O vacancy in amorphous In–Zn–O with a cation ratio In:Zn of 2:1, EF = E_CBM, μ = ½E(O₂) by HSE06 (relaxed in HSE06) (remark: a learned potential made the glass; not checked against measurements) => standard deviation of the site-dependent formation energy for the charge state q = +2 0.48 eV
clean W(110) surface, trichloro(cyclopentadienyl)hafnium adsorbed on a full inhibitor layer of aniline (bound by aniline → C6H6N* + ½ H2; 2.0 per nm²), less one molecule per cell,, supercell area 1.48 nm², p_gas = 10 Pa by transition-state theory on r2SCAN+rVV10 (remark: not checked against measurements; with estimated vibrations) => log10 θ_mol,eq (fractional, non-reactive) at 250 °C 0.0
gaseous WOBr4, name: tetrabromooxotungsten by ωB97X-D3(BJ) => distance between W and O 1.659 Å, distance from the tungsten centre to a ligand bromine atom 2.431 Å, θ_min(Br–W–Br) 87 °, largest bromine–tungsten–bromine bond angle 152 °, θ_Br-W-O 104 °
amorphous InGaZnO₄ generated with a cooling rate of 270 K/ps, Ga atom (bonded to 5 O; to 4 O without the defect; 3.10 Å from the defect) at interstitial H (charge -1; as a hydroxyl; nearest metals Ga at 2.3 Å, Ga at 2.6 Å, In at 2.9 Å, Ga at 2.9 Å and Zn at 3.0 Å) by HSE06 on r2SCAN geometries (remark: such values missed their lab check; a learned potential made the glass; metals trap two of the electrons, and in HSE06 such forms are almost never as stable as charge +1; includes a lasting rearrangement of the glass) => ⁷¹Ga C_Q -28.0 MHz
gaseous Si(NMe2)3(OEt), name: tris(dimethylamino)(ethoxy)silane by ωB97X-D3(BJ) => zero-point vibrational energy 8.790 eV
N₂/α-Al₂O₃(0001) adsorption system, fluorinated surface with 15.3 bridging fluorine atoms/nm², non-dissociative adsorption, θ = 0.73 nm⁻² by RPBE-D3//r2SCAN+rVV10 (remark: not checked against measurements) => ΔE_ads (negative means binding) -0.11 eV
zinc-blende InAs, Sn_In center, [defect] = 1×10²⁰ cm⁻³, q = +1, ignoring scattering from mobile carriers by PBEsol (partly with r2SCAN force constants) + T-matrix and Boltzmann transport (remark: the same calculation in r2SCAN missed its lab check on dopants that give free carriers; the defect's scattering is probably a little low; the host's gap nearly or wholly closes in this functional) => average phonon-defect relaxation rate 1/τ at 0.5 THz, force-constant change only 0.0076 ns⁻¹, average phonon-defect relaxation rate 1/τ at 1 THz, force-constant change only 0.41 ns⁻¹, average phonon-defect relaxation rate 1/τ at 1.5 THz, force-constant change only 18 ns⁻¹, average phonon-defect relaxation rate 1/τ at 2 THz, force-constant change only 19 ns⁻¹
Ti(NH)Cl* dissociation into TiCl* and NH* on the N/Ti-terminated TiN(100) surface by r2SCAN+rVV10//rev-vdW-DF2 (remark: the same calculation in rev-vdW-DF2 missed its lab check; the saddle has no imaginary mode on a rigid slab) => forward activation barrier from the adsorbed reactant 2.64 eV